(010)-oriented C1 Ge3 Si3 Sn1 surface (Amm2, orthorhombic), film 16.5 angstroms in thickness by DFT (PBEsol) (remark: doubtful: the cells may differ in a second way, such as a distortion that only some of them made, so their differences needn't come from the stated change) -> surface energy 0.5 J/m2
(101)-oriented Z-phase NbCrN surface, film 5.5 angstroms in thickness by DFT (r2SCAN) -> mean distance to the closest neighbouring atom 2.032 Å, slab thickness d between the centres of the outermost atoms 4.734 Å, shortest interatomic distance d_min 1.945 Å